{"compound": "ordered Zn0.5Hg0.5S0.25Se0.25Te0.5", "space_group": "Pmm2", "method": "Stillinger-Weber (force field)", "volume [Å³/atom]": 27}
{"compound": "Br3NbTe", "space_group": "P2/c", "system": "neutral Nb-on-Te antisite (Nb(Te)), 40-atom host supercell, chemical potentials taken from the elemental phases", "method": "r²SCAN+D3(BJ)", "formation energy [eV]": 0.7}
{"compound": "HfN6Nb3Ta2", "space_group": "P-6m2", "system": "Ti-for-Ta substitution (Ti(Ta)), 1 out of 8", "method": "PET-MAD-S 1.6 (machine-learned potential)", "substitution energy [eV]": -1.4}
{"compound": "AlAs3Ga2(010) surface", "space_group": "Cc", "system": "thickness t = 10.4 Å", "method": "HLE16", "electron affinity [eV]": 4.7}
{"compound": "InS6Sb3", "space_group": "Cmc21", "system": "neutral Sb-on-In antisite (Sb(In)), 40 atoms per supercell", "method": "DD-r²SCANH+SOC", "calculated largest energy gap near the Fermi level [eV]": 1.475, "calculated energy separation between the highest filled and lowest empty states [eV]": 1.475}
{"compound": "413 MAX phase AlN3Ti4", "system": "Cr-for-Al substitution (Cr(Al)), 25% Cr substitution", "method": "PBEsol+DMFT", "largest persistent d-electron local moment in the paramagnet [μB]": 3.982, "maximum equal-time d-shell moment [μB]": 4.152}
{"compound": "Cl6HgMnRb2", "space_group": "I4/mmm", "system": "Br-for-Cl substitution (Br(Cl)), 1 out of 18", "method": "GGA-PBEsol", "remark": "not the ground state", "a [Å]": 7.259, "c lattice constant [Å]": 10.21, "⟨d⟩ from the doped site to its 2 NNs [Å]": 2.647, "change in average atomic volume [%]": 1.201}
{"compound": "Co4Rh(10-11) surface", "space_group": "R-3m", "system": "thickness t = 6.6 Å", "method": "GGA-PBEsol", "electron work function [eV]": 4.7}
{"compound": "Fe5Pd2Pt5(100) surface", "space_group": "C2/m", "system": "thickness t = 18.1 Å", "method": "GGA-PBEsol", "electron work function [eV]": 4.9}
{"compound": "HgSe", "space_group": "Pmmn", "system": "(100) surface, 10.8 Å film", "method": "GGA-PBEsol", "ionization potential (IP) [eV]": 5.5, "observed": "HgSe (F-43m): ionisation energy 5.8 eV (photoelectric threshold)"}
{"compound": "ordered Zr2CTe0.5Se0.5(11-20) surface", "space_group": "P-6m2", "system": "thickness t = 5.2 Å", "method": "LDA", "remark": "doubtful: it includes the strain energy of another functional's geometry", "γ_surf [J/m²]": 2.1}
{"compound": "CuPt2Ti(110) surface", "space_group": "P4/mmm", "system": "thickness t = 9.1 Å", "method": "LDA", "near-Fermi-level density of states (DOS, window half-width ≈ 0.2 eV) [states/eV per atom]": 0.415}
{"compound": "LuNbO8Si2", "space_group": "I-4", "system": "neutral missing Lu atom (V(Lu)), 60-atom host supercell, chemical potentials taken from the elemental phases", "method": "GGA-PBEsol", "formation energy [eV]": 14.6}
{"compound": "CoPd3(11-20) surface", "space_group": "R-3m", "system": "thickness t = 5.4 Å", "method": "GGA-PBEsol", "near-Fermi-level density of states (DOS, window half-width ≈ 0.2 eV) [states/eV per atom]": 1.261, "spin polarization near the Fermi level [%]": -45.90, "largest local magnetic moment (spin contribution) [μB]": 2.115}
{"compound": "fluorite ceric oxide(111) surface", "system": "thickness t = 15.6 Å", "method": "HSE06", "electron affinity [eV]": 3.7, "observed": "CeO2 (Fm-3m): electron affinity 4 eV (from conduction band minimum versus vacuum)"}
{"compound": "ordered Cs0.5K0.5CdSb", "space_group": "P-3m1", "system": "In-for-Cd substitution (In(Cd)), 1 out of 8", "method": "r²SCAN+D4", "remark": "doubtful: the moment doesn't fit the electron count, so bands are partly filled on this k-mesh", "calculated energy separation between the highest filled and lowest empty states [eV]": 0.000}
{"compound": "MoAl2", "space_group": "Cmcm", "system": "(001) surface, 7.3 Å film", "method": "LDA", "near-Fermi-level density of states (DOS, window half-width ≈ 0.2 eV) [states/eV per atom]": 0.776}
{"compound": "WCoNi2", "space_group": "I4/mmm", "system": "(100) surface, 5.2 Å film", "method": "GGA-PBEsol", "γ_surf [J/m²]": 3.3}
{"compound": "Al2In2N3P", "space_group": "Pm", "system": "neutral missing P atom (V(P)) (next to 2 Al and 2 In), 32-atom host supercell, chemical potentials taken from the elemental phases", "method": "GGA-PBEsol", "formation energy [eV]": 0.7}
{"compound": "ScAuAg", "space_group": "P4/nmm", "system": "(100) surface, 3.5 Å film", "method": "optB88-vdW", "calculated band gap [eV]": 0.0}
{"compound": "delafossite copper indium oxide", "system": "Mo-for-Cu substitution (Mo(Cu)), 1 out of 7", "method": "r²SCAN", "calculated energy separation between the highest filled and lowest empty states [eV]": 0.000}
{"compound": "Mo5V2(001) surface", "space_group": "C2/m", "system": "thickness t = 13.6 Å", "method": "vdW-DF3-opt1", "electron work function [eV]": 4.0}
{"compound": "ordered W0.5Mo0.5Ge2", "space_group": "Cmmm", "method": "BLYP", "near-Fermi-level density of states (DOS, window half-width ≈ 0.4 eV) [states/eV per atom]": 0.265}
{"compound": "Hf3InZn2", "system": "(101)-oriented slab, ~12 Å slab cut parallel to {301} of the tetragonal parent structure, with Ag occupying the outermost Zn sites", "method": "GGA-PBEsol", "calculated band gap [eV]": 0.0}